Simulation summary

RhAg8 (#139) was studied in MACE-MPA-0 (machine-learned potential), where its C44 equals 49.47 GPa, its max. Γ phonon freq. (computed cell) equals 140.5 cm-1, its Poisson's ratio (Voigt–Reuss–Hill average) equals 0.345, its longitudinal wave velocity of the polycrystalline aggregate equals 3.666 km/s, its aggregate shear-wave velocity VS equals 1.783 km/s and its θD from the mean sound velocity equals 229.8 K.
The point defect Bi_{Ni} in trinickel silicide (#221) (1-in-24 replacement) was studied in MS-PBEl, where its mean density of states in a window of roughly ±0.4 eV centred on EF equals 0.605 states/eV per atom.
Within r²SCAN, Sr2IrPt3Ga4 (#21) is found to have a length of lattice vector a of 6.104 Å, a unit cell dimension b of 6.110 Å and a c of 10.42 Å.
Within r²SCAN0, CaAu2SiS4 (#23) is found to have a median of the energy distribution of optical transitions of 7.664 eV.
The point defect Au_{V} in scheelite-type yttrium orthovanadate (1-in-4 replacement) was studied in r²SCAN+rVV10, where its M_tot per cell equals 2 μB and its maximum site-projected spin moment equals 0.472 μB.
Within r²SCAN, the point defect Ag_{Cu} (4-fold site) in Y2Cu2O5 (#62) (1-in-8 replacement) is found to have a theoretical max. energy gap near EF of 2.306 eV and a theoretical energy of the lowest unoccupied state relative to the highest occupied state of 0.000 eV.
Within LDA, the (010) surface of RbKN4 (C2/m) (4.4 Å film) is found to have a workfunction of 1.74 eV.
Within MVS, Hf substituting for Cd in CdAs2 (I4122) (1 in 8) is found to have a M_tot per cell of 0.034 μB and a maximum site-projected spin moment of 0.003 μB.
The point defect Fe_{Mn} in manganese gallate (#82) (1-in-5 replacement) was studied in r²SCAN, where its theoretical max. energy gap near EF equals 1.121 eV and its theoretical energy of the lowest unoccupied state relative to the highest occupied state equals 0.000 eV.
Within MACE-MPA-0+D3(BJ) (machine-learned potential), the neutral point defect H_{i} in MgZn6O7 (#146) (28-atom cell, μi = μi(pure element)) is found to have a ΔEf of 0.85 eV.
The (0001) surface plane of ilmenite zinc metastannate (14.0 Å thick film) was studied in MACE-MPA-0 (machine-learned potential), where its specific surface energy equals 0.47 J/m².
The neutral point defect V_{Cu} in Zr5CuSb3 (#193) (supercell size: 36 atoms) was studied in r²SCAN, where its mean outward relaxation of the nearest neighbours around the defect equals -0.009 Å and its maximum atomic displacement in the host lattice equals 0.136 Å.
Within HSE06, the (11-20) surface plane of Cr2MoVN4 (#187) (5.5 Å thick film) (remark: doubtful: it includes the strain energy of another functional's geometry) is found to have a specific surface energy of 2.91 J/m².
Within HSE06, Te substituting for I in Ba2AgO6I (R-3) (1 in 4) is found to have a theoretical max. energy gap near EF of 1.544 eV and a theoretical energy of the lowest unoccupied state relative to the highest occupied state of 0.000 eV.
Within HSE06, PdNiCuIn2 (#156) (remark: doubtful: it includes the strain energy of another functional's geometry) is found to have a formation energy of -0.30 eV atom⁻¹.
A (100) thin film of Ag4Al3 (~11 Å thick ({211} of the parent cubic lattice), outermost Ag replaced by Hg) was studied in LDA, where its workfunction equals 4.24 eV.
Within HSE06, the (110) surface of WCr (Pm-3m) (8.5 Å film) is found to have a mean density of states in a window of roughly ±0.2 eV centred on EF of 0.587 states/eV per atom.
The neutral point defect V_{Sr} in Sr2Pd4Zn3In (#115) (30-atom cell, μi = μi(pure element)) was studied in r²SCAN, where its ΔEf equals 3.38 eV.
Within r²SCAN, TaMoFe4 (#216) is found to have a mean density of states in a window of roughly ±0.4 eV centred on EF of 0.764 states/eV per atom, a spin polarization ratio near the Fermi energy of 9.94 % and a maximum site-projected spin moment of 2.471 μB.
Within r²SCAN, SrCa2Zn2 (#127) is found to have a mean density of states in a window of roughly ±0.4 eV centred on EF of 0.731 states/eV per atom.
The point defect S_{Br} (site 1 of 3) in sodium tetrabromogallate (#62) (1-in-16 replacement) was studied in HSE06, where its theoretical max. energy gap near EF equals 2.277 eV, its theoretical energy of the lowest unoccupied state relative to the highest occupied state equals 2.063 eV, its M_tot per cell equals 1 μB and its maximum site-projected spin moment equals 0.604 μB.
A neutral Hf-on-Al antisite (site 1 of 2) in HfZr12Al3 (P4/mmm) (32-atom cell, from the pure elements) was studied in HSE06 (remark: doubtful: it includes the strain energy of another functional's geometry), where its ΔEf equals 1.91 eV.
Within PBEsol, the neutral point defect V_{H} (5-fold site) in CsKPdH2 (#107) (supercell size: 25 atoms) is found to have a theoretical energy of the lowest unoccupied state relative to the highest occupied state of 0.218 eV.
Y3ScAg2 (#123) was studied in r²SCAN, where its formation energy equals -0.19 eV atom⁻¹.
Within PBEsol+DMFT, SrVO2H (#123) is found to have a largest persistent d-electron local moment in the paramagnet of 1.850 μB and a largest instantaneous d-shell moment m_inst of 2.201 μB.
The point defect Pb_{Ge} in zinc metagermanate (#62) (1-in-8 replacement) was studied in r²SCAN, where its substitutional energy equals 3.40 eV.
Within N12, YZr3C2S2 (#156) is found to have a mean density of states in a window of roughly ±0.4 eV centred on EF of 0.307 states/eV per atom.
Within HSE06, the (110) surface plane of AgHS (#40) (4.3 Å thick film) is found to have an E_vac − E_CBM of 2.25 eV.
ZrPd4Al3 (#166) was studied in PET-OMat-S (machine-learned potential), where its bulk elastic modulus equals 138 GPa.
Within BEEF-vdW, the neutral point defect La_{Ru} in La2RuZn3 (#166) (supercell size: 24 atoms) is found to have a mean density of states in a window of roughly ±0.4 eV centred on EF of 0.748 states/eV per atom.
Cu8Sn (I4/mmm) was studied in LDA, where its theoretical E_gap equals 0.00 eV.
Within HSE06, the point defect S_{F} in Fr2NaRhF6 (#225) (1-in-18 replacement) (remark: doubtful) is found to have a theoretical max. energy gap near EF of 1.663 eV, a M_tot per cell of 1 μB and a maximum site-projected spin moment of 0.543 μB.